DFT results

[PBEsol] Zr3Nb3Ir2 (Pmm2): lowest optical phonon at the zone centre (negative if imaginary) = 107.3 cm⁻¹, electron-phonon coupling constant λ = 0.512, electrons' mean free path at 300 K = 3.721 nm
[EAM (force field)] AgAl4 (R-3m), +2% [11-20] uniaxial strain: lowest optical phonon at the zone centre (negative if imaginary) = 52.32 cm⁻¹
[r2SCAN] KAlSbH (R3m), (0001) in-plane biaxial strain of -2%: lowest optical phonon at the zone centre (negative if imaginary) = 89.70 cm⁻¹, mean electronic relative permittivity = 6.021, long-wavelength refractive index (mean over directions) = 2.454, birefringence (extraordinary less ordinary index) = -0.589
[r2SCAN] Sn3C3Si2 (P3m1): lowest optical phonon at the zone centre (negative if imaginary) = 51.49 cm⁻¹
[HSE06] K4Se3S (P3m1): lowest optical phonon at the zone centre (negative if imaginary) = 41.30 cm⁻¹
[r2SCAN] Sc3MgGa2 (P4/mmm), on the lattice of Sc3ZnGa2: lowest optical phonon at the zone centre (negative if imaginary) = 116.2 cm⁻¹
[r2SCAN] K2Li2PtO4 (C2/m): lowest optical phonon at the zone centre (negative if imaginary) = 90.96 cm⁻¹
[PBEsol] Ag6P2O6SeS (R3): lowest optical phonon at the zone centre (negative if imaginary) = 35.78 cm⁻¹
[MACE-MPA-0 (machine-learned potential)] TaAlCu4 (F-43m): lowest optical phonon at the zone centre (negative if imaginary) = 61.18 cm⁻¹
[rVV10] GaSbSeTe2 (C2/m), using the ScSbSeTe2 cell parameters: lowest optical phonon at the zone centre (negative if imaginary) = 18.71 cm⁻¹
[PBEsol] SrAgF4 (I4/mcm): lowest optical phonon at the zone centre (negative if imaginary) = 76.67 cm⁻¹
[rVV10] Sr2MgI6 (C2/m): lowest optical phonon at the zone centre (negative if imaginary) = 14.09 cm⁻¹